With DD-PBE0 on HSE06 geometries, we obtain for a Hf self-interstitial in baddeleyite-type hafnium(IV) oxide (charge -1, spin 1/2, about C1 symmetry, nucleus: Hf with 7 O at 2.04 to 2.25 Å, 5.16 Å from the atom with the most spin) (remark: hardly checked against measurements for such a metal; the orbital term is left out, and may be large; the isotropic part lacks core polarization) an isotropic ¹⁷⁷Hf hyperfine coupling a of 20.2 MHz and an axial ¹⁷⁷Hf hyperfine coupling b (A∥ = a + 2b) of 0.47 MHz.